According to ωB97M-V/SMD//B3LYP-D4, the Ge-Ge bond oxidation by aqueous H2O2 in wet etching of germanium (modeled as a Ge(OH)F2-GeH3 cluster) (microsolvated by 3 additional H2O, c(etchant) = 1 mol/L, oxidation in multiple steps) (remark: this method missed its lab check; in ωB97M-V/SMD it lies below a neighboring minimum, so is no barrier from that side) has a Gibbs energy of the second transition state relative to the separated reactants (H transfer, 25 °C) of 26.9 kJ/mol.
According to optB88-vdW on rev-vdW-DF2 geometries, an ordered monolayer of the carboxylic acid C13H10O2 (R-COOH → RCOO* + H*, R = biphenyl-4-yl, H* on a surface anion) on bare rutile SnO2(110) (molecular coverage 4.66 nm⁻², 2 per periodic cell) (remark: not checked against measurements; sensitive to the slab's thickness; not every molecule is bonded to the surface; protons moved, so the layer isn't quite the equation's product) has a reaction energy per molecule (from the uncoated surface and the gas, negative if favourable) of -2.87 eV.
According to r²SCAN+rVV10//rev-vdW-DF2, the surface reaction cyclo[CH(CH2CH3)CH2CH2CH2CH2](ads) → cyclo[C(CH2CH3)CH2CH2CH2CH2](ads) + H(ads) on Ir(100) (remark: the same calculation in rev-vdW-DF2 missed its lab check) has an activation barrier from the adsorbed reactant of 0.59 eV and an energy of the transition state relative to the gas-phase reactant of -0.56 eV.
At the r²SCAN with HSE06 band edges level, nickel incorporated on the aluminum sublattice in ordered In0.25Al0.75As (P-43m, No. 215) (ordered alloy, chemical potentials referenced to the elemental phases) (remark: not checked against measurements) shows a formation energy with Fermi level in mid gap of 1.98 eV and a most stable charge with Fermi level in mid gap of -1 e.
According to RPBE//rev-vdW-DF2, Rh(C2H4)2 adsorbed on Al/Rh-terminated RhAl(110) precovered with 4.0 Al(CH3) per nm² (1.01 nm² cell) (remark: the same calculation in rev-vdW-DF2 missed its lab check on clean surfaces; an adsorbed state may be short-lived) has a formation energy (against Rh(s), CH4(g) and H2(g)) of 4.85 eV and a change in adsorption energy from the clean surface (positive if weaker) of 0.53 eV.
According to HISS, a Si dangling bond (backed by two Si and one Ge) with added NH2 near the interface of SiO2 on Si0.5Ge0.5(001) strained to Si (distance from interface 2 into the Si0.5Ge0.5: 0.8 Å) (remark: one site in one model; shallow levels aren't counted; a lower structure may be missing; its depth differs with its charge) has a stable charge across the gap of Si0.5Ge0.5 of 0.00 e.
At the binary-encounter-Bethe (BEB) theory on G0W0 levels//ωB97X-D3(BJ) level, gaseous TaH2F3 (name: trifluorodihydridotantalum) (remark: not checked against measurements) shows an electron-impact ionization rate coefficient (Maxwellian electrons, kT = 2 eV) of 5.8e-17 m³/s, an electron-impact ionization rate coefficient (Maxwellian electrons, kT = 3 eV) of 7.2e-16 m³/s, an electron-impact ionization rate coefficient (Maxwellian electrons, kT = 5 eV) of 6.5e-15 m³/s and an electron-impact ionization rate coefficient (Maxwellian electrons, kT = 10 eV) of 4.3e-14 m³/s.
At the r²SCAN with a full core hole level, an O atom (neighbours In at 2.17 Å (which has 6 O), In at 2.19 Å (5 O), In at 2.25 Å (5 O), In at 2.41 Å (6 O); 1.79 Å from the defect) at an O vacancy (charge +2; the missing O was bonded to 4 In; nearest metals In at 2.1 Å, In at 2.2 Å, In at 2.3 Å, In at 2.3 Å and In at 3.4 Å) in a-InZnO (In:Zn = 5:1) (remark: such values missed their lab check; a learned potential made the glass; includes a lasting rearrangement of the glass) shows a shift of the onset of the O K-edge absorption (relative to the same atom without the defect) of 0.21 eV and a shift of the centroid of the O K-edge absorption (relative to the same atom without the defect) of -0.52 eV.
According to GGA-PBEsol, Cl randomly substituted for Al in TiAl (P4/mmm, No. 123) (12% of Al sites, equivalent to 5.9 per 100 total lattice sites) (remark: many defects may have changed form on relaxing) has a typical distance from Cl to the nearest Cl of 3.61 Å, a typical distance from Cl to the nearest Al of 2.93 Å, a typical distance from Cl to the nearest Ti of 2.39 Å, a typical distance from Al to the nearest Al of 2.75 Å, a typical distance from Al to the nearest Ti of 2.78 Å and a typical distance from Ti to the nearest Ti of 2.76 Å.
According to r²SCAN, Ca on Ga's site next to Sn on Ga's site in β-Ga2O3 (C2/m) (charge 0, on the Ga site with 6 O at 1.94 to 2.07 Å, atom: Sn with 6 O at 2.02 to 2.12 Å, part of the defect) has a Bader charge of Sn (ground state) of 2.55 e.
According to GGA-PBEsol, Ba,W-codoped polar orthorhombic ZrO2 (Pca2₁) with 3.12% Ba and 3.12% W on the cation sites (stress-free, one Zr30BaWO64 SQS, homogeneous ferroelectric reversal, oxygen shifting across the cation planes via the Pbcm phase) (remark: not checked against measurements) has a switching barrier of 121.4 meV per formula unit, an energy of the reversed state relative to the start, with the dopants left in place of 0.4 meV per formula unit and a spontaneous polarization (half the charge switched along c) of 66.8 μC/cm².
At the r²SCAN+rVV10 level, polar orthorhombic (Pca21) Hf0.5Zr0.5O2 with Se on 1.56% of the anion sites (mechanically free, single Hf16Zr16O63Se SQS, monodomain, long axis as 1, polarization as 3, sign of P taken from the fluorite reference) (remark: not checked against measurements) shows a piezoelectric constant e33 of -1.42 C/m², a piezoelectric constant e31 of -1.52 C/m², a piezoelectric constant e32 of -1.46 C/m², a piezoelectric constant e15 of -0.15 C/m² and a piezoelectric constant e24 of 0.66 C/m².